DFT results

Crystal, Space group, Case, Functional, Result
BaAuSeF, Cmme, "(201) surface, ending in Ba over Se", DFT (r2SCAN), scalar surface stress ½ Tr f (positive if tensile) 0.0 N/m
CuGaTeS(101), #24, "terminated by Cu over S, from the bulk band edges", hybrid DFT (HSE06), E_vac − E_CBM 4.1 eV
fcc gold, -, diffusion of interstitial N, DFT (r2SCAN), E_m (3D) 0.66 eV
CuNbF6(100), #225, "terminated by F over CuNbF4, from the bulk band edges", hybrid DFT (HSE06), E_vac − E_CBM 4.3 eV
Föppl-structure lithium peroxide, -, "Li vacancy (v_Li) diffusion, ion charge: 1, path: the easiest", r2SCAN on a learned potential's paths, diffusion barrier 0.39 eV
ordered In0.5Al0.5N, #26, "N self-interstitial, chemical potentials set by the host's decomposition products", r2SCAN with HSE06 band edges, formation energy with the Fermi level at midgap 2.96 eV
m-zirconia, -, Sc-for-Zr substitution paired with a Sc-for-Zr substitution, PBE0, binding energy E_b (energy released on pairing) for Sc_Zr⁰ + Sc_Zr⁰ -> (Sc_Zr–Sc_Zr)⁰ 1.22 eV; binding energy E_b (energy released on pairing) for Sc_Zr⁻¹ + Sc_Zr⁻¹ -> (Sc_Zr–Sc_Zr)⁻² -0.15 eV
Bi3O2S3(001), #139, "terminated by S over Bi, from the bulk band edges", hybrid DFT (HSE06), VBM depth below vacuum 5.0 eV